Calculated properties

At the r2SCAN+rVV10 level, monoclinic SrPtAuBi2 (space group P21/m) shows a mean Bader basin volume (Sr) of 20.9 Å³, a mean Bader basin volume (Pt) of 25.2 Å³, a mean Bader basin volume (Au) of 30.2 Å³ and a mean Bader basin volume (Bi) of 28.2 Å³.
According to r2SCAN, tetragonal Ti2CoIr9 (space group P4/mmm) has a mean Bader basin volume (Ti) of 8.2 Å³, a mean Bader basin volume (Co) of 9.3 Å³ and a mean Bader basin volume (Ir) of 15.9 Å³.